First-principles data

Compound & Symmetry & Case & Functional & Remark & Result \\
\hline
alpha-dicobalt silicide & - & gold-for-cobalt substitution (Au_Co) (site 2 of 2), 1 out of 16 & GGA-PBEsol & - & density of states within about 0.4 eV of the Fermi level 0.921 states/eV per atom; spin polarisation near the Fermi level -10.22 %; net spin moment of the cell 4.68 μB; largest spin moment on one atom 0.473 μB \\
Hf4Se5Te3 & P3m1 & - & OFR2 & doubtful: the average over energy may be far from the value at the Fermi level itself, and can even change the other way & density of states within about 0.4 eV of the Fermi level 0.197 states/eV per atom \\